Simulation summary

We ran vdW-DF3-opt1 on the (11-20) surface of Ti2InN (R3m) (9.1 Å film) (remark: doubtful: it includes the strain energy of another functional's geometry) and found that its surface energy is 2.04 J/m².